Computed values

- Al8NiTa2Nb (space group Fmmm): SevenNet-0 (machine-learned potential) elastic Debye temperature 297.0 K
- CuAgLi5 (space group Imm2): r2SCAN calculated band gap 0.0 eV